Computed values

PdRhBa4 in P21/c, no. 14 by DFT-r2SCAN -> bulk resistivity times mean free path along the axis where the product is largest 58.1 ×10⁻¹⁶ Ω m², spin polarization P of the electric current -14 %
Al2Pd8Ta in Immm, no. 71 by DFT-r2SCAN -> bulk resistivity times mean free path along the axis where the product is largest 26.0 ×10⁻¹⁶ Ω m²